Simulation summary

We ran PBE0@PBE on CsCdAs3O6 (No. 146) and found that its computed minimum direct band gap is 4.723 eV.